hexagonal GaLuO<sub>3</sub> in P6<sub>3</sub>cm was studied in HSE06, where its electronic permittivity equals 3.73, its lowest optical vibration at Γ equals 77 cm⁻¹ and its highest vibration at Γ, with the longitudinal shift equals 727 cm⁻¹.
gamma-Ca2SiO4 in Pnma was studied in PBE0, where its electronic permittivity equals 2.70, its lowest optical vibration at Γ equals 81 cm⁻¹ and its highest vibration at Γ, with the longitudinal shift equals 1022 cm⁻¹.
rhombohedral WY<sub>6</sub>O<sub>12</sub> in R-3 was studied in r2SCAN, where its electronic permittivity equals 4.21, its lowest optical vibration at Γ equals 113 cm⁻¹ and its highest vibration at Γ, with the longitudinal shift equals 796 cm⁻¹.
rhombohedral GaAgSiO<sub>4</sub> in R3c was studied in r2SCAN, where its electronic permittivity equals 2.40, its lowest optical vibration at Γ equals 29 cm⁻¹, its highest vibration at Γ, with the longitudinal shift equals 1090 cm⁻¹ and its mean frequency of the polar vibrations equals 177 cm⁻¹.
Within r²SCANh, RaTi5O11 in P21/c is found to have an electronic permittivity of 5.08.
In experiments on CdSnP2 (I-42d), the electronic permittivity is 10 (chalcopyrite). Within r2SCAN, chalcopyrite CdSnP2 in I-42d is found to have an electronic permittivity of 10.70, a lowest optical vibration at Γ of 60 cm⁻¹, a highest vibration at Γ, with the longitudinal shift of 355 cm⁻¹ and a largest principal static permittivity of 13.65.
Within r²SCANh, orthorhombic DyO<sub>4</sub>N in Aem2 is found to have an electronic permittivity of 2.90, a lowest optical vibration at Γ of 78 cm⁻¹ and a highest vibration at Γ, with the longitudinal shift of 1711 cm⁻¹.
When AgGaTe2 (I-42d) is measured, the electronic permittivity is 11 (along c, 300 K). Within r2SCAN, tetragonal silver gallium telluride (AgGaTe<sub>2</sub>) in I-42d is found to have an electronic permittivity of 9.92.
orthorhombic barium orthosilicate was studied in r²SCAN0, where its electronic permittivity equals 3.11, its lowest optical vibration at Γ equals 48 cm⁻¹ and its highest vibration at Γ, with the longitudinal shift equals 1012 cm⁻¹.
wurtz-stannite CdLi<sub>2</sub>GeO<sub>4</sub> was studied in r2SCAN, where its electronic permittivity equals 3.29, its lowest optical vibration at Γ equals 72 cm⁻¹, its highest vibration at Γ, with the longitudinal shift equals 802 cm⁻¹ and its polar coupling factor 1/ε∞ − 1/ε0 equals 0.16484.
Within r²SCANh, Ca2YNbO6 in P21/c is found to have an electronic permittivity of 4.07, a lowest optical vibration at Γ of 76 cm⁻¹ and a highest vibration at Γ, with the longitudinal shift of 783 cm⁻¹.
monoclinic lanthanum oxyorthosilicate was studied in r²SCAN0, where its electronic permittivity equals 3.32, its lowest optical vibration at Γ equals 86 cm⁻¹ and its highest vibration at Γ, with the longitudinal shift equals 1058 cm⁻¹.
Within r²SCANh, SrTa6O16 in Cm is found to have an electronic permittivity of 4.62, a lowest optical vibration at Γ of 39 cm⁻¹ and a highest vibration at Γ, with the longitudinal shift of 974 cm⁻¹.
In experiments on CuGaTe2 (I-42d), the electronic permittivity is 8 (298 K, from refractive index squared). Within r²SCANh, chalcopyrite copper gallium telluride is found to have an electronic permittivity of 9.94, a lowest optical vibration at Γ of 60 cm⁻¹ and a highest vibration at Γ, with the longitudinal shift of 221 cm⁻¹.
Sr3Be2O5 in P21/c was studied in r2SCAN, where its electronic permittivity equals 3.18, its lowest optical vibration at Γ equals 16 cm⁻¹, its highest vibration at Γ, with the longitudinal shift equals 1074 cm⁻¹ and its lowest polar vibration equals 16 cm⁻¹.
Sr22Nb10O47 in P1 was studied in r²SCANh, where its electronic permittivity equals 3.54, its lowest optical vibration at Γ equals 18 cm⁻¹ and its highest vibration at Γ, with the longitudinal shift equals 869 cm⁻¹.
trigonal MnSrTeO<sub>6</sub> in P312 was studied in HSE06, on the structure from r²SCAN, where its electronic permittivity equals 3.81.
When Cu2ZnGeS4 (phase not stated) is measured, the electronic permittivity is 6.3 (Sellmeier extrapolation to infinite wavelength, spectroscopic ellipsometry). wurtzite-stannite CZGS in Pmn2<sub>1</sub> was studied in r2SCAN, where its electronic permittivity equals 7.74, its lowest optical vibration at Γ equals 63 cm⁻¹, its highest vibration at Γ, with the longitudinal shift equals 395 cm⁻¹ and its mean frequency of the polar vibrations equals 204 cm⁻¹.
CdZnGe2P4 in I-4 was studied in r²SCANh, where its electronic permittivity equals 9.94, its lowest optical vibration at Γ equals 81 cm⁻¹ and its highest vibration at Γ, with the longitudinal shift equals 408 cm⁻¹.
Within r2SCAN, Sr3TaAs3O in Pnma is found to have an electronic permittivity of 6.60, a lowest optical vibration at Γ of 25 cm⁻¹, a highest vibration at Γ, with the longitudinal shift of 692 cm⁻¹, a mean frequency of the polar vibrations of 119 cm⁻¹ and a least principal static permittivity of 9.74.
Within PBE0, orthorhombic cesium tetrafluoroaurate (CsAuF<sub>4</sub>) in Immm is found to have an electronic permittivity of 2.28, a lowest optical vibration at Γ of -4 cm⁻¹ and a highest vibration at Γ, with the longitudinal shift of 640 cm⁻¹.
SrGe2 in Pnma was studied in r2SCAN, where its electronic permittivity equals 13.23, its lowest optical vibration at Γ equals 49 cm⁻¹, its highest vibration at Γ, with the longitudinal shift equals 290 cm⁻¹ and its largest principal static permittivity equals 21.8.
Within r2SCAN, HgIn2Se4 in I-4 is found to have an electronic permittivity of 7.70.
Within r²SCANh, tetragonal GaZn<sub>2</sub>AgSe<sub>4</sub> in I-42m is found to have an electronic permittivity of 6.55, a lowest optical vibration at Γ of 47 cm⁻¹ and a highest vibration at Γ, with the longitudinal shift of 274 cm⁻¹.